Calculated properties

| Compound | Method | Remark | Activation barrier from the adsorbed reactant [eV] |
|---|---|---|---|
| the reaction CH3C(CH)CH* → CH3CCH* + CH* on Mo(110) | rev-vdW-DF2 | this method missed its lab check | 0.27 |
| decomposition of adsorbed CCHCC to adsorbed CHCC and adsorbed atomic carbon on the Ru(0001) surface | rev-vdW-DF2 | this method missed its lab check | 1.08 |